hexagonal La$_2$O$_3$, $\mathrm{Hf_{La}}$-$\mathrm{H_{i}}$, charge -1, spin 1/2, about Cs symmetry, nucleus: La with 7 O at 2.34 to 2.76 Å, 3.75 Å from the atom with the most spin
functional: PBEsol on HSE06 geometries
remark: hardly checked against measurements for such a metal; a lower, rearranged state exists; the cell is far too small for this state; the orbital term is left out, and may be large; the isotropic part lacks core polarization
isotropic ¹³⁹La hyperfine coupling a: 20.6 MHz
axial ¹³⁹La hyperfine coupling b (A∥ = a + 2b): 5.95 MHz